Calculated properties

Within PET-OMat-S (machine-learned potential), Ta4CoNi [#67] (1:1 superlattice) is found to have a bulk modulus B0 of 208 GPa.
ZrVTe4 [#164] (2:2 superlattice) was studied in r2SCAN+D3(BJ), where its atomic volume equals 27.9 Å³/atom.
Within HSE06, NiAs-type titanium monoselenide is found to have a near-Fermi-level density of states (DOS, window half-width ≈ 0.4 eV) of 0.392 states/eV per atom.
ScAlTe2 [#187] (2:2 superlattice) was studied in r2SCAN, where its ρ equals 5.066 g/cm³, its mean NN distance equals 2.941 Å, its lattice parameter along the a axis equals 4.080 Å, its lattice constant c equals 14.88 Å, its average nearest-neighbor distance around Sc (CN = 6) equals 2.944 Å and its average nearest-neighbor distance around Al (CN = 6) equals 3.062 Å.
Within mBEEF, inverse perovskite Sc3InN is found to have a near-Fermi-level density of states (DOS, window half-width ≈ 0.4 eV) of 0.466 states/eV per atom.
RhAuCd2In2 [#123] (2:2 superlattice) was studied in r2SCAN, where its atomic volume equals 22.1 Å³/atom.
Within PBEsol, InAl2PSb2 [#44] is found to have a directionally averaged hole effective mass (harmonic mean) of 0.157 mₑ, a Hill-averaged shear modulus GH of 30.10 GPa, an E_Hill of 76.97 GPa, a polycrystalline Poisson's ratio ν (Hill average) of 0.279, a Vickers hardness predicted by an empirical model of 4.545 GPa and a longitudinal wave speed cL in a polycrystal of 4.698 km/s.
Within rev-vdW-DF2, bismuth selenochloride [#186] is found to have an E_f of -0.73 eV atom⁻¹.